Calculated properties

optPBE-vdW gives Ti<sub>3</sub>Ge (Pm-3m, no. 221) a lowest optical phonon at the zone centre (negative if imaginary) of 191.0 cm⁻¹.
SevenNet-l3i5 (machine-learned potential) predicts that MgLa3Y2 (P4/mmm) has a lowest optical phonon at the zone centre (negative if imaginary) of 33.40 cm⁻¹.
PBEsol predicts that HfTi<sub>4</sub>Mn (C2/m, no. 12) (-1.2% biaxial strain in the (001) plane) has a lowest optical phonon at the zone centre (negative if imaginary) of 110.1 cm⁻¹.
PET-OMat-S+D3(BJ) (machine-learned potential) predicts that N<sub>2</sub>SeS<sub>2</sub>O<sub>2</sub> (C2/c, no. 15) (at 1 GPa) has a lowest optical phonon at the zone centre (negative if imaginary) of 62.93 cm⁻¹.
HSE06 predicts that Nb<sub>3</sub>Au<sub>2</sub> (I4/mmm, no. 139) (+2.4% biaxial strain in the (001) plane, other dimensions held) has a lowest optical phonon at the zone centre (negative if imaginary) of 85.80 cm⁻¹.
r²SCAN predicts that Mo<sub>3</sub>Rh<sub>2</sub>Co (P-6m2, no. 187) has a lowest optical phonon at the zone centre (negative if imaginary) of 66.18 cm⁻¹.
BEEF-vdW predicts that Mg<sub>2</sub>Ni (I4/mcm, no. 140) has a lowest optical phonon at the zone centre (negative if imaginary) of 31.93 cm⁻¹.
HSE06 predicts that dhcp palladium (-0.8% uniaxial strain along [11-20]) has a lowest optical phonon at the zone centre (negative if imaginary) of 14.08 cm⁻¹.
LDA gives iodine trifluoride (Cmc2<sub>1</sub>, no. 36) (at 1 GPa) (remark: doubtful: it relaxed to a cell whose proportions differ from the given one's by over 8%) a lowest optical phonon at the zone centre (negative if imaginary) of 100.5 cm⁻¹.
r²SCAN predicts that L12 NbRh<sub>3</sub> (-1.5% biaxial strain in the (110) plane) has a lowest optical phonon at the zone centre (negative if imaginary) of 143.6 cm⁻¹.
r²SCAN gives Sc<sub>2</sub>Te<sub>2</sub>Se (Cc, no. 9) (+4.5% shear strain between [010] and [001]) a lowest optical phonon at the zone centre (negative if imaginary) of 59.56 cm⁻¹.
HSE06 gives cinnabar mercuric telluride (+1.2% shear strain between [11-20] and [0001]) a lowest optical phonon at the zone centre (negative if imaginary) of 16.26 cm⁻¹.
GFN1-xTB (tight binding) gives InAl3P3Bi (P3m1) a lowest optical phonon at the zone centre (negative if imaginary) of 23.25 cm⁻¹.
PBEsol gives BaSbH (R3m, no. 160) a lowest optical phonon at the zone centre (negative if imaginary) of 92.03 cm⁻¹.
HSE06 predicts that TiAl3-type Pd<sub>3</sub>In (at 5 GPa) has a lowest optical phonon at the zone centre (negative if imaginary) of 143.6 cm⁻¹.
r²SCAN predicts that Sr<sub>6</sub>SnO<sub>8</sub> (Fm-3m, no. 225) has a lowest optical phonon at the zone centre (negative if imaginary) of 73.56 cm⁻¹, a mean electronic relative permittivity of 3.345, a long-wavelength refractive index (mean over directions) of 1.829 and a birefringence (extraordinary less ordinary index) of 0.000.
SevenNet-l3i5 (machine-learned potential) gives LaPdZnGe<sub>2</sub> (I-4m2, no. 119) a lowest optical phonon at the zone centre (negative if imaginary) of -33.88 cm⁻¹.
PBEsol predicts that BaLaAu<sub>2</sub>Zn<sub>2</sub> (P-3m1, no. 164) has a lowest optical phonon at the zone centre (negative if imaginary) of 57.26 cm⁻¹, a resistivity from phonons at 300 K (in the basal plane) of 21.72 μΩ cm, a resistivity from phonons at 300 K (along c) of 67.28 μΩ cm, an electron-phonon coupling constant λ of 0.411 and an electrons' mean free path at 300 K of 6.447 nm.
B3LYP gives CsKPdGe2 (P-6m2) a lowest optical phonon at the zone centre (negative if imaginary) of 18.29 cm⁻¹.
PET-OMat-S (machine-learned potential) gives TaCr<sub>2</sub>Mn (F-43m, no. 216) (+2.4% biaxial strain in the (111) plane) a lowest optical phonon at the zone centre (negative if imaginary) of 208.8 cm⁻¹.
PBEsol predicts that Sc<sub>3</sub>Ag<sub>2</sub>Zn<sub>3</sub> (P-62m, no. 189) has a lowest optical phonon at the zone centre (negative if imaginary) of 25.11 cm⁻¹.
PBEsol gives CsGaSe<sub>2</sub> (C2/c, no. 15) a lowest optical phonon at the zone centre (negative if imaginary) of 25.03 cm⁻¹, a mean electronic relative permittivity of 4.583 and a long-wavelength refractive index (mean over directions) of 2.141.
EAM (force field) predicts that Pt5Pd (Cmmm) has a lowest optical phonon at the zone centre (negative if imaginary) of 88.22 cm⁻¹.
PBEsol gives BaPdO<sub>3</sub> (P6<sub>3</sub>mc, no. 186) a lowest optical phonon at the zone centre (negative if imaginary) of 82.29 cm⁻¹, a mean electronic relative permittivity of 5.710, a long-wavelength refractive index (mean over directions) of 2.390 and a birefringence (extraordinary less ordinary index) of 0.656.
PBEsol predicts that AuGeAs<sub>2</sub> (C2/m, no. 12) has a lowest optical phonon at the zone centre (negative if imaginary) of 53.67 cm⁻¹.
r²SCAN gives InGa<sub>2</sub>As<sub>3</sub> (I-4m2, no. 119) a lowest optical phonon at the zone centre (negative if imaginary) of 60.28 cm⁻¹, a mean lattice thermal conductivity at 300 K of 20.13 W/(m K), a lattice thermal conductivity across the c axis at 300 K of 22.08 W/(m K), a lattice thermal conductivity along the c axis at 300 K of 16.23 W/(m K) and a mean lattice thermal conductivity at 300 K with a single isotope of each element of 20.32 W/(m K).
r²SCAN predicts that Ba2LaNbO6 (R-3) has a lowest optical phonon at the zone centre (negative if imaginary) of 31.13 cm⁻¹, a mean electronic relative permittivity of 4.487, a long-wavelength refractive index (mean over directions) of 2.118 and a birefringence (extraordinary less ordinary index) of -0.025.
MACE-MPA-0 (machine-learned potential) predicts that Cu<sub>3</sub>AsS<sub>4</sub> (Pmn2<sub>1</sub>, no. 31) (-0.5% biaxial strain in the (100) plane) has a lowest optical phonon at the zone centre (negative if imaginary) of 56.47 cm⁻¹.
PBEsol+D3(BJ)-ATM predicts that AuAgCl6 (R-3) (-1.5% biaxial strain in the (0001) plane) has a lowest optical phonon at the zone centre (negative if imaginary) of 59.85 cm⁻¹.
PET-OMat-S (machine-learned potential) predicts that Na<sub>2</sub>CuAsS<sub>4</sub> (I-42m, no. 121) (on the lattice of Na2CuSbS4) has a lowest optical phonon at the zone centre (negative if imaginary) of 72.82 cm⁻¹.
HSE06 gives Ti<sub>2</sub>SiC (R3m, no. 160) a lowest optical phonon at the zone centre (negative if imaginary) of 193.1 cm⁻¹.
PBEsol gives CuBC4N4 (P-43m) (+1.2% biaxial strain in the (111) plane) a lowest optical phonon at the zone centre (negative if imaginary) of 91.92 cm⁻¹, a mean electronic relative permittivity of 3.251, a long-wavelength refractive index (mean over directions) of 1.803 and a birefringence (extraordinary less ordinary index) of -0.016.